Task: estimate the r²SCAN+rVV10 result for ZrN(100) + 9.5 I/nm² (adsorbed on the bare surface) (0.84 nm² surface cell).
Answer: mean Bader charge before modification of surface Zr bonded to 1 I of the added atoms 1.99 e, mean Bader charge of surface Zr bonded to 1 added I, after modification 2.16 e, average backbond length to N before the modification for surface Zr bound to 1 of the added I (intact backbonds only) 2.268 angstrom and mean interatomic distance along intact Zr–N back bonds in the modified surface, for surface Zr binding 1 added I 2.266 angstrom

Q: What does r²SCAN+rVV10 give for Ge(100)-(2×1):H (one H per dimer atom) with 6.3 O per nm² adsorbed (1.28 nm² surface cell) (remark: a rebuilt layer, which a real surface needn't reach)?
A: The mean Bader charge before modification of surface Ge bonded to 2 O of the added atoms is 0.31 e, the mean Bader charge of surface Ge bonded to 2 added O, after modification is 1.27 e, the mean d(Ge–Ge) of intact back bonds, pre-modification, surface Ge receiving 2 added O is 2.447 angstrom and the average length of the unbroken Ge–Ge back bonds after surface modification, for surface Ge atoms with 2 added O attached is 2.442 angstrom.

Q: What does r²SCAN+rVV10 give for H-terminated diamond(100)-(2×1), one H per dimer atom, after adsorption of 4.0 HF per nm² (1.01 nm² surface cell) (remark: a rebuilt layer, which a real surface needn't reach)?
A: The mean Bader charge before modification of surface C bonded to 1 H of the added atoms is 0.01 e, the mean Bader charge of surface C bonded to 1 added H, after modification is 0.03 e, the mean d(C–C) of intact back bonds, pre-modification, surface C receiving 1 added H is 1.538 angstrom and the average length of the unbroken C–C back bonds after surface modification, for surface C atoms with 1 added H attached is 1.530 angstrom.

Task: estimate the r²SCAN+rVV10 result for GaN(0001) with 75% of the surface Ga atoms terminated by OH and 25% by H₂O, after adsorption of 7.6 HCl/nm² (1.05 nm² surface cell) (remark: a rebuilt layer, which a real surface needn't reach; the polar slab has an unscreened field; the starting surface has a lower form).
Answer: mean Bader charge before the modification, lifted surface Ga bonded to 2 Cl of the added atoms 1.74 e and Bader charge after modification (mean), lifted surface Ga bonded to 2 added Cl 1.94 e

Q: What does r²SCAN+rVV10 give for In₀.₅Ga₀.₅As(110) + 12.3 Cl/nm² (adsorbed on the bare surface) (1.46 nm² surface cell) (remark: a rebuilt layer, which a real surface needn't reach; the alloy is an ordered stand-in)?
A: The mean Bader charge before modification of surface In bonded to 1 Cl of the added atoms is 0.79 e, the mean Bader charge of surface In bonded to 1 added Cl, after modification is 1.01 e, the average backbond length to As before the modification for surface In bound to 1 of the added Cl (intact backbonds only) is 2.637 angstrom and the mean interatomic distance along intact In–As back bonds in the modified surface, for surface In binding 1 added Cl is 2.689 angstrom.

Task: estimate the r²SCAN+rVV10 result for HBr-adsorbed rutile GeO₂(110) (surface density 2.8 HBr nm⁻², no preadsorbed species) (1.07 nm² surface cell) (remark: sensitive to the slab's thickness).
Answer: mean Bader charge before modification of surface O bonded to 1 H of the added atoms -1.23 e, mean Bader charge of surface O bonded to 1 added H, after modification -1.25 e, average backbond length to Ge before the modification for surface O bound to 1 of the added H (intact backbonds only) 1.787 angstrom and mean interatomic distance along intact O–Ge back bonds in the modified surface, for surface O binding 1 added H 1.913 angstrom

Task: estimate the r²SCAN+rVV10 result for initially bare α-Al2O3(1-102), after replacing 8.2 O per nm² by S (1.22 nm² surface cell) (remark: a rebuilt layer, which a real surface needn't reach).
Answer: mean Bader charge before the modification, lifted surface Al bonded to 3 S of the added atoms 2.58 e, Bader charge after modification (mean), lifted surface Al bonded to 3 added S 2.41 e, mean intact Al–O back-bond length prior to modification for a raised surface Al atom that binds 3 added S 1.772 angstrom and mean d(Al–O) of intact back bonds after modification (lifted surface Al bearing 3 added S) 1.881 angstrom

Q: What does r²SCAN+rVV10 give for the (2×1)-reconstructed Si₀.₅Ge₀.₅(100) surface with every dimer atom capped by a single Cl, after adsorbing 6.5 × 10¹⁴ O atoms/cm² (1.23 nm² surface cell) (remark: a rebuilt layer, which a real surface needn't reach; one random arrangement of the alloy)?
A: The mean Bader charge before modification of surface Si bonded to 1 O of the added atoms is 0.67 e and the mean Bader charge of surface Si bonded to 1 added O, after modification is 1.69 e.

Task: estimate the r²SCAN+rVV10 result for initially bare monoclinic WO3(001), after replacing 5.5 O per nm² by S (1.08 nm² cell).
Answer: mean Bader charge before modification of surface W bonded to 1 S of the added atoms 3.12 e, mean Bader charge of surface W bonded to 1 added S, after modification 2.82 e, average backbond length to O before the modification for surface W bound to 1 of the added S (intact backbonds only) 1.936 angstrom and mean interatomic distance along intact W–O back bonds in the modified surface, for surface W binding 1 added S 1.936 angstrom

Q: What does r²SCAN+rVV10 give for a rearranged form of bare C54-TiSi₂(001), after adsorbing 3.8 O per nm² (1.57 nm² surface cell) (remark: a rebuilt layer, which a real surface needn't reach)?
A: The mean Bader charge before modification of surface Ti bonded to 1 O of the added atoms is 1.24 e, the mean Bader charge of surface Ti bonded to 1 added O, after modification is 1.35 e, the mean bond length before surface modification of the Ti–Si and Ti–Ti backbonds that stay unbroken (surface Ti that binds 1 of the added O atoms) is 2.661 angstrom and the mean bond distance ⟨r⟩ after surface treatment for the surviving backbonds to Si and Ti of a surface Ti atom with 1 newly attached O is 2.672 angstrom.